DFT (PBE) gives TiTaGe2Si2 (F222) (+1.5% shear strain between [010] and [001]) an electronic DOS in a window of about ±0.2 eV centered on the Fermi energy of 0.289 states/eV per atom, a strain energy of 0.864 meV atom⁻¹ and a τ of 1.207 GPa.
DFT (PBE) gives NbNiCuAl (P4mm) an electronic DOS in a window of about ±0.2 eV centered on the Fermi energy of 0.784 states/eV per atom, an average band velocity magnitude at EF of 4.357 10⁵ m/s, a direction-averaged Drude plasma frequency of 6.171 eV, an ab-plane unscreened plasma frequency of 6.707 eV, a free-carrier plasma energy in the c direction of 4.928 eV and a bulk resistivity × MFP, directional mean of 6.884 10⁻¹⁶ Ω m².
PBE+D3(BJ) predicts that InSb3STe2Se3 (Cm) (on the lattice of BiSb3STe2Se3) (remark: doubtful) has an electronic DOS in a window of about ±0.2 eV centered on the Fermi energy of 0.074 states/eV per atom.
DFT (PBE) predicts that Mn2Co3Ni3 (P4mm) has an electronic DOS in a window of about ±0.2 eV centered on the Fermi energy of 1.404 states/eV per atom, a spin polarisation in the vicinity of the Fermi level of 11.97 % and a largest atomic spin magnetic moment of 2.797 μ_B.
DFT (PBEsol) gives δ-AuSn (-2% uniaxial strain along [1-100]) an electronic DOS in a window of about ±0.2 eV centered on the Fermi energy of 0.325 states/eV per atom, an average band velocity magnitude at EF of 11.29 10⁵ m/s, a strain energy of 1.179 meV atom⁻¹ and a uniaxial stress (tension positive) of -0.828 GPa.
LDA (VWN) predicts that tantalum digermanide (P6_222) has an electronic DOS in a window of about ±0.2 eV centered on the Fermi energy of 0.381 states/eV per atom.
DFT (PBEsol) predicts that CsCl-type LaMg has an electronic DOS in a window of about ±0.2 eV centered on the Fermi energy of 0.995 states/eV per atom and an average band velocity magnitude at EF of 3.657 10⁵ m/s.
PBE+D3(BJ) predicts that HfPtSe2Te2 (Pm) (-4.5% biaxial strain in the (100) plane, other dimensions held) has an electronic DOS in a window of about ±0.2 eV centered on the Fermi energy of 0.339 states/eV per atom, a strain energy of 42.82 meV atom⁻¹ and a half-trace of the in-plane stress tensor (compression negative) of -6.725 GPa.
DFT (LDA) gives B1 indium mononitride (+1.5% biaxial strain in the (001) plane) (remark: doubtful) an electronic DOS in a window of about ±0.2 eV centered on the Fermi energy of 0.021 states/eV per atom.
optB88-vdW gives FeNiB (Fmmm) an electronic DOS in a window of about ±0.2 eV centered on the Fermi energy of 0.819 states/eV per atom, a spin polarisation in the vicinity of the Fermi level of -12.32 % and a largest atomic spin magnetic moment of 1.742 μ_B.
DFT (r2SCAN) predicts that MnZnTe2 (R-3m) has an electronic DOS in a window of about ±0.2 eV centered on the Fermi energy of 0.433 states/eV per atom, an average band velocity magnitude at EF of 5.328 10⁵ m/s, a spin polarisation in the vicinity of the Fermi level of 14.54 % and a largest atomic spin magnetic moment of 4.118 μ_B.
WC predicts that IrCo3 (P-6m2) has an electronic DOS in a window of about ±0.2 eV centered on the Fermi energy of 1.209 states/eV per atom, an average band velocity magnitude at EF of 2.788 10⁵ m/s, a spin polarisation in the vicinity of the Fermi level of -13.09 % and a largest atomic spin magnetic moment of 1.758 μ_B.
DFT (r2SCAN) gives Sr2HfFeO6 (Fm-3m) (remark: doubtful) an electronic DOS in a window of about ±0.2 eV centered on the Fermi energy of 0.401 states/eV per atom and a spin polarisation in the vicinity of the Fermi level of -100 %.
rSCAN predicts that HfZrCN (P3m1) (on the lattice of HfMoCN) has an electronic DOS in a window of about ±0.2 eV centered on the Fermi energy of 0.372 states/eV per atom and an average band velocity magnitude at EF of 4.504 10⁵ m/s.
DFT (PBE) gives CoPt3Cu3 (Imm2) an electronic DOS in a window of about ±0.2 eV centered on the Fermi energy of 1.134 states/eV per atom, a spin polarisation in the vicinity of the Fermi level of -40.77 % and a largest atomic spin magnetic moment of 1.791 μ_B.
DFT (PBE) gives Mg3Sb2P4 (P-43m) (+2.4% biaxial strain in the (001) plane) an electronic DOS in a window of about ±0.2 eV centered on the Fermi energy of 0.212 states/eV per atom.